Simulation summary

DFT-HSE06 predicts that GeS$_2$ (germanium disulphide) (space group P4$_2$/nmc) has a valence-band N$_v$*K* at the HSE06 level of 14.8, a smallest principal hole effective mass (HSE06) of 0.73 m_0, a min[E$_{VB1}$(k) − E$_{VB2}$(k)] for the top two valence bands near the VBM (HSE06) of 0.00 eV, an assured p-type complexity factor at the HSE06 level of 14.8 and an assured hole DOS mass m$_{dh}$ calculated with the HSE06 hybrid functional of 6.57 m_0.
DFT-HSE06 predicts that Si$_4$BC$_4$P (space group R3m) has a valence-band N$_v$*K* at the HSE06 level of 2.6, a smallest principal hole effective mass (HSE06) of 0.49 m_0, a min[E$_{VB1}$(k) − E$_{VB2}$(k)] for the top two valence bands near the VBM (HSE06) of 0.03 eV, an assured p-type complexity factor at the HSE06 level of 2.6 and an assured hole DOS mass m$_{dh}$ calculated with the HSE06 hybrid functional of 1.39 m_0.
DFT-HSE06 predicts that Ca2BeH2F4 (space group I-42m) has a valence-band N$_v$*K* at the HSE06 level of 1.5, a smallest principal hole effective mass (HSE06) of 1.32 m_0, a HSE06 hole effective mass along the heaviest direction of 20.74 m_0, a min[E$_{VB1}$(k) − E$_{VB2}$(k)] for the top two valence bands near the VBM (HSE06) of 2.35 eV, an assured p-type complexity factor at the HSE06 level of 1.5 and an assured hole DOS mass m$_{dh}$ calculated with the HSE06 hybrid functional of 2.25 m_0.
DFT-HSE06 gives FeMo$_3$S$_4$ (space group P$\bar{1}$) (remark: without spin-orbit coupling) a valence-band N$_v$*K* at the HSE06 level of 2.1, a smallest principal hole effective mass (HSE06) of 0.97 m_0, a HSE06 hole effective mass along the heaviest direction of 3.19 m_0, a min[E$_{VB1}$(k) − E$_{VB2}$(k)] for the top two valence bands near the VBM (HSE06) of 0.06 eV, an assured p-type complexity factor at the HSE06 level of 2.1 and an assured hole DOS mass m$_{dh}$ calculated with the HSE06 hybrid functional of 2.23 m_0.
DFT-HSE06 predicts that Ba$_4$Sr$_4$PbFe$_4$Hf$_2$O$_{16}$Br$_6$ (space group Pmna) (remark: without spin-orbit coupling) has a valence-band N$_v$*K* at the HSE06 level of 2.2, a smallest principal hole effective mass (HSE06) of 0.22 m_0, a min[E$_{VB1}$(k) − E$_{VB2}$(k)] for the top two valence bands near the VBM (HSE06) of 0.85 eV, an assured p-type complexity factor at the HSE06 level of 2.2 and an assured hole DOS mass m$_{dh}$ calculated with the HSE06 hybrid functional of 0.61 m_0.
DFT-HSE06 gives Ge$_2$TeI$_2$ (space group R$\bar{3}$m) (carriers: both) a valence-band N$_v$*K* at the HSE06 level of 1.1, an assured p-type complexity factor at the HSE06 level of 1.1 and a min[E$_{VB1}$(k) − E$_{VB2}$(k)] for the top two valence bands near the VBM (HSE06) of 0.86 eV.
DFT-HSE06 gives Sr$_3$PbO$_4$ (space group R3m) a valence-band N$_v$*K* at the HSE06 level of 1.5, a smallest principal hole effective mass (HSE06) of 0.34 m_0, a HSE06 hole effective mass along the heaviest direction of 0.60 m_0, a min[E$_{VB1}$(k) − E$_{VB2}$(k)] for the top two valence bands near the VBM (HSE06) of 2.61 eV, an assured p-type complexity factor at the HSE06 level of 1.5 and an assured hole DOS mass m$_{dh}$ calculated with the HSE06 hybrid functional of 0.63 m_0.
DFT-HSE06 gives MgZn$_2$As$_2$ (space group P$\bar{3}$m1) a valence-band N$_v$*K* at the HSE06 level of 0.9, a smallest principal hole effective mass (HSE06) of 0.65 m_0, a HSE06 hole effective mass along the heaviest direction of 0.86 m_0, a min[E$_{VB1}$(k) − E$_{VB2}$(k)] for the top two valence bands near the VBM (HSE06) of 0.03 eV, an assured p-type complexity factor at the HSE06 level of 0.9 and an assured hole DOS mass m$_{dh}$ calculated with the HSE06 hybrid functional of 0.65 m_0.
DFT-HSE06 gives TlAlF4 (space group P4/mmm) a valence-band N$_v$*K* at the HSE06 level of 4.9, a smallest principal hole effective mass (HSE06) of 1.05 m_0, a HSE06 hole effective mass along the heaviest direction of 17.05 m_0, a min[E$_{VB1}$(k) − E$_{VB2}$(k)] for the top two valence bands near the VBM (HSE06) of 1.93 eV, an assured p-type complexity factor at the HSE06 level of 4.9 and an assured hole DOS mass m$_{dh}$ calculated with the HSE06 hybrid functional of 4.41 m_0.
DFT-HSE06 predicts that Ge$_3$SiS$_8$ (space group Cc) has a valence-band N$_v$*K* at the HSE06 level of 1.9, a smallest principal hole effective mass (HSE06) of 0.81 m_0, a HSE06 hole effective mass along the heaviest direction of 14.61 m_0, a min[E$_{VB1}$(k) − E$_{VB2}$(k)] for the top two valence bands near the VBM (HSE06) of 0.00 eV, an assured p-type complexity factor at the HSE06 level of 1.9 and an assured hole DOS mass m$_{dh}$ calculated with the HSE06 hybrid functional of 1.82 m_0.
DFT-HSE06 predicts that Tl$_2$SrF$_4$ (space group I4/mmm) has a valence-band N$_v$*K* at the HSE06 level of 5.3, a smallest principal hole effective mass (HSE06) of 0.93 m_0, a HSE06 hole effective mass along the heaviest direction of 2.96 m_0, a min[E$_{VB1}$(k) − E$_{VB2}$(k)] for the top two valence bands near the VBM (HSE06) of 1.64 eV, an assured p-type complexity factor at the HSE06 level of 5.3 and an assured hole DOS mass m$_{dh}$ calculated with the HSE06 hybrid functional of 5.20 m_0.
DFT-HSE06 predicts that AlSn$_2$NbO$_6$ (space group R3) has a valence-band N$_v$*K* at the HSE06 level of 1.0, a smallest principal hole effective mass (HSE06) of 0.45 m_0, a HSE06 hole effective mass along the heaviest direction of 0.54 m_0, a min[E$_{VB1}$(k) − E$_{VB2}$(k)] for the top two valence bands near the VBM (HSE06) of 2.50 eV, an assured p-type complexity factor at the HSE06 level of 1.0 and an assured hole DOS mass m$_{dh}$ calculated with the HSE06 hybrid functional of 0.50 m_0.
DFT-HSE06 predicts that YMoB4 (space group Pbam) has a valence-band N$_v$*K* at the HSE06 level of 4.7, a smallest principal hole effective mass (HSE06) of 0.25 m_0, a HSE06 hole effective mass along the heaviest direction of 2.37 m_0, a min[E$_{VB1}$(k) − E$_{VB2}$(k)] for the top two valence bands near the VBM (HSE06) of 0.00 eV, an assured p-type complexity factor at the HSE06 level of 4.7 and an assured hole DOS mass m$_{dh}$ calculated with the HSE06 hybrid functional of 1.47 m_0.
DFT-HSE06 predicts that RhSCl (space group P-3m1) has a valence-band N$_v$*K* at the HSE06 level of 1.1, a smallest principal hole effective mass (HSE06) of 1.10 m_0, a HSE06 hole effective mass along the heaviest direction of 5.40 m_0, a min[E$_{VB1}$(k) − E$_{VB2}$(k)] for the top two valence bands near the VBM (HSE06) of 1.74 eV, an assured p-type complexity factor at the HSE06 level of 1.1 and an assured hole DOS mass m$_{dh}$ calculated with the HSE06 hybrid functional of 1.57 m_0.
DFT-HSE06 gives CdSn$_2$I$_6$ (space group C2/m) a valence-band N$_v$*K* at the HSE06 level of 2.7, a smallest principal hole effective mass (HSE06) of 0.64 m_0, a HSE06 hole effective mass along the heaviest direction of 2.53 m_0, a min[E$_{VB1}$(k) − E$_{VB2}$(k)] for the top two valence bands near the VBM (HSE06) of 0.33 eV, an assured p-type complexity factor at the HSE06 level of 2.7 and an assured hole DOS mass m$_{dh}$ calculated with the HSE06 hybrid functional of 2.33 m_0.
DFT-HSE06 gives ZrTeSe2 (space group Pmn21) (carriers: both) a valence-band N$_v$*K* at the HSE06 level of 3.9, an assured p-type complexity factor at the HSE06 level of 3.9, a min[E$_{VB1}$(k) − E$_{VB2}$(k)] for the top two valence bands near the VBM (HSE06) of 0.05 eV, an electron–hole directional contrast (HSE06) of 100.0 and an average effective mass of the heavier carrier (HSE06) of 0.54 m_0.